{"compound": "CuPdCa2", "space_group": "Fm-3m, #225", "method": "DFT (r2SCAN)", "avg. Bader charge (Ca) [e]": 1.31, "avg. Bader charge (Pd) [e]": -1.58, "avg. Bader charge (Cu) [e]": -1.04}
{"compound": "AgInW2O8", "space_group": "P2/c", "method": "DFT (r2SCAN)", "avg. Bader charge (Ag) [e]": 0.83, "avg. Bader charge (In) [e]": 2.05, "avg. Bader charge (W) [e]": 3.08, "avg. Bader charge (O) [e]": -1.13}
{"compound": "Ca6Cu2Au", "space_group": "Immm", "method": "DFT (r2SCAN)", "avg. Bader charge (Cu) [e]": -1.76, "avg. Bader charge (Au) [e]": -2.53}
{"compound": "cubic FeBaO3", "method": "r2SCAN+U", "avg. Bader charge (Ba) [e]": 1.59, "avg. Bader charge (Fe) [e]": 1.93, "avg. Bader charge (O) [e]": -1.17}